Calculated properties

Q: What does r2SCAN+U give for β-MnO2 in P42/mnm?
A: The calculated rate of change of the minimum vertical gap with the natural logarithm of volume is -4.33 eV, the d ln μ/d ln V of the magnetic moment μ is 0.50 and the bulk modulus (K) is 249 GPa.
Measurements on it find a bulk modulus of 260 GPa (pyrolusite, isothermal).